Q: What does PBEsol give for the (100) surface of NdRh2B2C in I4/mmm (3.8 Å film)?
A: The nearest-neighbor distance averaged over all atoms is 1.840 Å, the film thickness t from the outermost nuclear positions is 1.884 Å and the closest atom–atom distance is 1.473 Å.

Q: What does PBEsol give for gadolinium chromate(V) zircon(110) surface (5.1 Å film)?
A: The nearest-neighbor distance averaged over all atoms is 1.785 Å, the film thickness t from the outermost nuclear positions is 4.455 Å and the closest atom–atom distance is 1.660 Å.

Q: What does PBEsol give for a (101)-oriented film of TiHg (about 14 Å thick, with Ag for the outermost Hg) (remark: doubtful)?
A: The nearest-neighbor distance averaged over all atoms is 2.820 Å, the thickness t measured between outermost atomic centres is 11.87 Å and the substituent–host NN distance in the slab is 2.861 Å.

Task: estimate the r²SCAN result for the (11-20) surface of V4InC2As in P-6m2 (6.0 Å film).
Answer: nearest-neighbor distance averaged over all atoms 2.140 Å, film thickness t from the outermost nuclear positions 5.563 Å and closest atom–atom distance 1.915 Å

Q: What does r²SCAN give for the (010) surface of Hf2NbVN4 in Cm (6.2 Å film)?
A: The nearest-neighbor distance averaged over all atoms is 2.024 Å, the film thickness t from the outermost nuclear positions is 4.835 Å and the closest atom–atom distance is 1.851 Å.

Q: What does r²SCAN give for the (110) surface of RuRh2Pd in P4/mmm (3.8 Å film)?
A: The nearest-neighbor distance averaged over all atoms is 2.539 Å, the film thickness t from the outermost nuclear positions is 1.975 Å and the closest atom–atom distance is 2.426 Å.

Q: What does r2SCAN+rVV10 give for a two-dimensional crystal of Mo2STe3 in #12 (4 layers)?
A: The nearest-neighbor distance averaged over all atoms is 2.563 Å, the thickness t measured between outermost atomic centres is 24.65 Å and the average interlayer distance d is 6.995 Å.

Q: What does r²SCAN give for ScNbSi(001) surface in #129 (14.6 Å film)?
A: The nearest-neighbor distance averaged over all atoms is 2.757 Å, the film thickness t from the outermost nuclear positions is 12.33 Å and the closest atom–atom distance is 2.722 Å.